Computed values

Compound  Case  Functional  Remark  Optical effective mass of the holes [m_e]  Unscreened plasma energy [eV]
Cd-doped InAlP2 (P-4m2, 1.4×10²¹ cm⁻³, 12.5% of In sites substituted)  non-SOC calculation, ordered alloy host at its undoped r2SCAN lattice constants, periodic neutral impurity array  r2SCAN  the same calculation in HSE06 missed its lab check  0.736  1.60
γ-InSe (R3m) doped with Cd on 6.25% of the In sites (1.1×10²¹ cm⁻³)  bulk layered material, dopants in the neutral charge state, periodically repeated, on the site beside 3 Se and 1 In below the midplane of its layer (along z), pristine-host r2SCAN+rVV10 cell, 3m point symmetry, without SOC  r²SCAN on r²SCAN+rVV10 geometries  the same calculation in HSE06 missed its lab check; another form is close in energy, and other methods may prefer it; the mass is rough, as the band is strongly mixed  0.701  1.44
GaP (F-43m) with Si on 6.25% of the P sites (1.5×10²¹ cm⁻³)  periodic array of neutral dopants, at the undoped r2SCAN lattice, no spin-orbit coupling  r2SCAN  the same calculation in HSE06 missed its lab check; the mass is rough, as the band is strongly mixed  0.473  2.12